Simulation summary

r2SCAN+rVV10 predicts that substitutional titanium on the tungsten sublattice of an unsupported 2H-WSe₂ monolayer at 2% tensile biaxial strain (remark: a lower bound, as the guest's own compounds aren't counted; not checked against measurements) has a formation energy when neutral (W-rich, with Ti from hcp Ti) of -1.12 eV and a formation energy when neutral (Se-rich, with Ti from hcp Ti) of -2.71 eV.
PBEsol + non-self-consistent spin-orbit coupling on rescaled r2SCAN geometries gives a free-standing (001) nanofilm (thickness 2.85 nm) of TaP in I4₁md, No. 109 (at 300 K, transport along the less conducting in-plane <100> axis, 20 atomic planes, top and bottom surfaces differ, upper one terminated by Ta) (remark: not checked against measurements; functionals differ widely on its moments) a ballistic conductance per width (Fermi level shifted by -0.2 eV) of 12.6 G₀/nm, a ballistic conductance per width (Fermi level shifted by -0.1 eV) of 10.5 G₀/nm, a ballistic conductance per width (Fermi level shifted by +0.1 eV) of 7.31 G₀/nm and a ballistic conductance per width (Fermi level shifted by +0.2 eV) of 6.08 G₀/nm.